Computed values

| Formula | System | Method | Si-N distance (bond to the leaving group) [Å] | Si-F distance (new bond) [Å] | Angle between the new bond and the bond to the leaving group [degrees] |
|---|---|---|---|---|---|
| first intermediate of Si-N bond cleavage by H2F3⁻ in the silicon nitride cluster model Si(NH2)3-N(SiH3)2 in aqueous solution | 3 further explicit waters, etchant at 1 mol/L, associative path; at this point: adduct | B3LYP-D4/C-PCM | 1.772 | 1.750 | 94 |